Computed values

Si(100)-(2×1), with one H on each dimer atom, etch step (*Si)2(*SiH)SiH + HF(g) → (*Si)2SiHF + *SiH2 (HF breaking the Si-Si dimer bond), 1.18 nm² cell by transition-state theory on rev-vdW-DF2//r²SCAN+rVV10 (remark: r2SCAN+rVV10 missed its lab check on barriers) -> log10 of the reaction rate per free site (s⁻¹) from the gas at 1 Torr and 25 °C -17.0, log10 of the reaction rate per free site (s⁻¹) from the gas at 1 Torr and 250 °C -8.3, log10 of the reaction rate per free site (s⁻¹) from the gas at 1 Torr and 600 °C -3.5, log10 of the first-order rate constant in s⁻¹ for reaction of the adsorbed reactant at 25 °C -10.8, log10 of the first-order rate constant in s⁻¹ for reaction of the adsorbed reactant at 250 °C -0.9
(101)-oriented α-cristobalite SiO2 with 4.9 single surface silanol groups per square nanometer, etch step (*O)2ZrF2 + H2O(g) → (*O)ZrF2(OH)···*OH (H2O adding across the Zr-O back bond; once the site has reacted with 1 HF; Zr in place of the reacting Si atom; the site also has a dative bond to *OH), supercell cross-section 1.63 nm² by transition-state theory on r²SCAN+rVV10 (remark: this method missed its lab check on barriers) -> log10 of the reaction rate per free site in s⁻¹ from the gas phase at 1 Torr and 250 °C 4.6, log10 of the reaction rate per free site in s⁻¹ from the gas phase at 1 Torr and 600 °C 3.8, base-10 logarithm of the first-order rate constant in s⁻¹ for reaction of the adsorbed reactant at 25 °C 1.3, base-10 logarithm of the first-order rate constant in s⁻¹ for reaction of the adsorbed reactant at 250 °C 6.1, base-10 logarithm of the first-order rate constant in s⁻¹ for reaction of the adsorbed reactant at 600 °C 8.7